Calculated properties

AgScTe6Ti2 [P-31m, no. 162] by r²SCAN → density ρ 6.05 g cm⁻³, signed distance to the hull of all other phases (positive above) 24 meV/atom, cohesive energy 3.83 eV/atom, Fermi-level density of states 0.25 per eV per atom
TiO2(B) [C2/m] by r²SCAN → electronic dielectric permittivity εel (r2SCAN meta-GGA) 5.51; vs experimental value: TiO2 (rutile, P42/mnm): electronic permittivity 7.37 (weighted mean over directions)
C2TaTi2 [C2/m, no. 12] by r²SCAN → density ρ 8.10 g cm⁻³, signed distance to the hull of all other phases (positive above) 7 meV/atom, cohesive energy 7.38 eV/atom, Fermi-level density of states 0.29 per eV per atom
CdHgK [Pmna, no. 53] by r²SCAN → heat of formation -0.19 eV/atom
CrO4RbSn [Pm, no. 6] by r2SCAN+U → net magnetic moment μ 0.00 μB per atom
MnN2Re [P63/mmc, no. 194] by r²SCAN → heat of formation -0.24 eV/atom
AsCu2La2Sb3 [I4mm, no. 107] by r2SCAN+rVV10 → density ρ 7.40 g cm⁻³, cohesive energy 4.40 eV/atom, Fermi-level density of states 0.202 per eV per atom
FInSe [P3m1, no. 156] by r2SCAN+rVV10 → density ρ 5.78 g cm⁻³, cohesive energy 3.48 eV/atom
BrO4SSc [P4/nmm, no. 129] by G0W0@r2SCAN, before the exciton → theoretical fundamental gap from G0W0 without electron–hole interaction 6.89 eV
Cr2Na2O7 [C2/m, no. 12] by r²SCAN → theoretical bandgap energy 2.75 eV
BiLaNa2Te4 [C2, no. 5] by HSE06 with spin-orbit coupling → theoretical bandgap energy 0.63 eV
BaAl2O(BO3)2 [Cm] by r²SCAN → density ρ 2.82 g cm⁻³, signed distance to the hull of all other phases (positive above) 40 meV/atom, cohesive energy 6.49 eV/atom